DFT results

DFT-r2SCAN gives Ni4PdMn (space group F-43m, #216) (noncollinear tetrahedral spin configuration) a density of states within about 0.4 eV of the Fermi level of 1.192 states/eV per atom and a largest spin moment on one atom of 4.091 μB.
rev-vdW-DF2 gives AuCuNi2Se8 (space group C2/m, #12) (with the lattice vectors of Ni2CuAuTe8) a density of states within about 0.4 eV of the Fermi level of 0.541 states/eV per atom.